{"compound": "single-layer SiSe with the SnS-type structure", "system": "after relaxation of an initially polar structure", "method": "DFT (LDA)", "remark": "not checked against measurements; the polarization's branch is taken from another method; another form is lower than the polar one", "in-plane electric polarisation (P_2D) [pC/m]": 372, "metal-ion effective charge averaged over its polar off-centering [e]": 6.3}